DFT results

According to HSE06+D3(BJ), Cu2MoBr6 (space group R-3) has a VRH shear modulus G of 10.75 GPa, an E_VRH of 28.26 GPa, a c11 of 53.89 GPa, a c12 of 27.89 GPa, a c13 of 9.51 GPa and a c33 of 36.93 GPa.

At the MACE-MPA-0 (machine-learned potential) level, In2Cu3Ni (space group No. 164) shows a VRH shear modulus G of 20.12 GPa, an E_VRH of 57.03 GPa, a c11 of 183.9 GPa, a c12 of 94.05 GPa, a c13 of 73.36 GPa and a c33 of 182.2 GPa.